PdPtGa₂Al (011̄1) [P3m1, trigonal], slab: large by RPBE -> energy of oxygen adsorption with the revised Perdew–Burke–Ernzerhof (RPBE) functional 0.24 eV, RPBE-calculated adsorption energy E_ads for CO -0.67 eV, ΔE(*O) − ΔE(*CO) (GGA-RPBE) 0.91 eV
LiCu₃S₂ [Pn3̄m, cubic] by HSE -> theoretical bandgap energy 1.1 eV
NiCuGe [P63/mmc], (10-12) surface, no spin by r²SCAN -> work function Φ 4.8 eV
Mg₂Pt₂SbTe [P4̄m2, tetragonal] by r²SCAN -> B_0 101 GPa
LiLaYTaO₆ [Pc, monoclinic] by r²SCAN -> shear elastic modulus 56 GPa, Young's modulus 144 GPa
Cu2Ta4O11 [C2221] by HSE -> theoretical minimum direct band gap 2.97 eV, theoretical electronic band gap E_g with SOC included 2.55 eV, density ρ 8.13 g/cm^3, energy relative to competing phases 23 meV/atom
germanium diarsenide [Pbam, orthorhombic] by r²SCAN -> magnetization M 0.0 μB per atom
PbBiAlTiO₆ [P4/m, tetragonal] by GGA-PBEsol -> volume per atom 14 Å^3/atom
TiSn3O5 [Pmc21] by r²SCAN -> shallow-acceptor binding energy (hydrogenic effective-mass model) 27.0 meV, acceptor Bohr radius 10.4 Å, total (electronic + ionic) dielectric constant ε_0 for screening of a point charge 24.7
Sc₃Hg₂N₂ [R3̄m, rhombohedral] by r2SCAN+rVV10 -> shear elastic modulus 61 GPa, Young's modulus 158 GPa
KSr₄P₂I₃ [R3̄m, rhombohedral] by HSE -> theoretical minimum direct band gap 2.56 eV
Li₅SbTe [P4/mmm, tetragonal], Vac_Te× center, Te-rich conditions by r2SCAN+rVV10 -> E_form 4.0 eV
Cd₂Al₂Te₅ [C2, monoclinic] by r2SCAN+rVV10 -> magnetization M 0.0 μB per atom
Cs₂TeBr₂F₄ [P1̄, triclinic] by r²SCAN -> volume per atom 29 Å^3/atom
Zr₁₂CdTlC₆Te₄ [Amm2, orthorhombic] by r²SCAN -> ΔE_f -0.9 eV per atom
Ca2PdC6 [P-6m2] by r²SCAN -> B_0 107 GPa